According to r²SCAN, intermetallic Co4Cu5Ni (P2/m, No. 10) has a density of states within about 0.2 eV of the Fermi energy of 0.651 states/eV per atom, a spin polarization around the Fermi energy of -54.99 % and a maximum local spin moment of 1.925 Bohr magnetons.
At the optB88-vdW level, intermetallic Co4IrAl5 (P4/mmm, No. 123) (remark: doubtful) shows a density of states within about 0.2 eV of the Fermi energy of 0.465 states/eV per atom and a maximum local spin moment of 0.003 Bohr magnetons.
At the r2SCAN+rVV10 level, lutetium zirconium nitride (LuZrN2) (P4/mmm, No. 123) shows a density of states within about 0.2 eV of the Fermi energy of 0.211 states/eV per atom and a ⟨vF⟩ of 9.406 10⁵ m/s.
According to MS-B86bl, PbCdTeSe (P4/mmm, No. 123) has a density of states within about 0.2 eV of the Fermi energy of 0.157 states/eV per atom and a ⟨vF⟩ of 6.314 10⁵ m/s.
At the vdW-DF-cx level, rhodium palladium arsenide (RhPdAs) (P4/nmm, No. 129) (+0.8% [100] uniaxial strain) shows a density of states within about 0.2 eV of the Fermi energy of 0.148 states/eV per atom.
According to LAK, CuAl2-type Mo2B has a density of states within about 0.2 eV of the Fermi energy of 0.600 states/eV per atom.
According to PBEsol, CuGePS (R3m, No. 160) (+1.5% [0001]/[1-100] shear strain) has a density of states within about 0.2 eV of the Fermi energy of 0.085 states/eV per atom, a ΔE vs. the undeformed cell of 0.511 meV/atom and a τ_shear of 0.591 GPa.
According to r²SCAN, anti-ThCr2Si2-type Gd2BiO2 (biaxial ε∥ = -1%, (001) plane) has a density of states within about 0.2 eV of the Fermi energy of 0.124 states/eV per atom, a spin polarization around the Fermi energy of -3.30 %, a maximum local spin moment of 6.910 Bohr magnetons, a ΔE vs. the undeformed cell of 2.357 meV/atom and a mean in-plane normal stress in the tension-positive convention of -1.854 GPa.
At the PBEsol level, intermetallic Ag3Cu2NiIn2 (R3m, No. 160) (pressurized to 15 GPa) shows a density of states within about 0.2 eV of the Fermi energy of 0.283 states/eV per atom.
According to LDA, Y3NiZn2Al3 (P-62m) (-1% uniaxial strain along [0001]) has a density of states within about 0.2 eV of the Fermi energy of 0.684 states/eV per atom.
According to SOGGA11, intermetallic MoNi3 (Pmmn, No. 59) (+2.4% equibiaxial strain in (010), other strain components zero) has a density of states within about 0.2 eV of the Fermi energy of 0.787 states/eV per atom.
According to r2SCAN+rVV10, intermetallic PdNi2In (I-4m2, No. 119) has a density of states within about 0.2 eV of the Fermi energy of 1.229 states/eV per atom and a ⟨vF⟩ of 2.179 10⁵ m/s.
At the SOGGA level, SbNiF6 (R-3, No. 148) (pressurized to 3 GPa) shows a density of states within about 0.2 eV of the Fermi energy of 0.311 states/eV per atom, a spin polarization around the Fermi energy of -69.91 % and a maximum local spin moment of 1.470 Bohr magnetons.
At the r2SCAN+D3(BJ) level, HfPtTe4 (P2/m) shows a density of states within about 0.2 eV of the Fermi energy of 0.258 states/eV per atom.
According to PBEsol, ordered In0.25Ga0.75Ni (R-3m, No. 166) (+1.5% [11-20] uniaxial strain) has a density of states within about 0.2 eV of the Fermi energy of 0.439 states/eV per atom, a ΔE vs. the undeformed cell of 0.984 meV/atom and a longitudinal stress in uniaxial tension (+) or compression (−) of 1.640 GPa.
According to r2SCAN+D3(BJ), magnesium hydride (MgH2) (Fm-3m, No. 225) has a density of states within about 0.2 eV of the Fermi energy of 0.057 states/eV per atom.